Simulation summary

Task: estimate the DFT (LDA) result for a substitutional Ni impurity at the Au site in rhombohedral AuRh<sub>3</sub>Y<sub>2</sub> [R-3m, rhombohedral] (site fraction 1/4).
Answer: density of states within about 0.4 eV of the Fermi level 0.796 states/eV per atom

Q: What does DFT (PBEsol) give for a substitutional Sn impurity at the Sb site (site 1 of 3) in monoclinic ordered AlAs<sub>0.5</sub>Sb<sub>0.5</sub> [Cm, monoclinic] (site fraction 1/8)?
A: The density of states within about 0.4 eV of the Fermi level is 0.332 states/eV per atom.